{"compound": "an As dangling bond (backed by one As, one Ga and one In) with added NH2 near the interface of Al2O3 on As-terminated In0.5Ga0.5As(001)", "system": "1.3 Å into the In0.5Ga0.5As from interface 2, the lower As-terminated (001) face of In0.5Ga0.5As against Al2O3", "method": "TASK", "remark": "one site in one model; a metastable level in HSE06; a lower structure may be missing; the passivant also bonds to other atoms; the defect moves or rebonds away from this site; its depth differs with its charge; the same calculation in HSE06 missed its lab check", "E_t − E_v (0/-1), In0.5Ga0.5As [eV]": 0.60, "E_t − E_v (-1/-2), In0.5Ga0.5As [eV]": 0.46}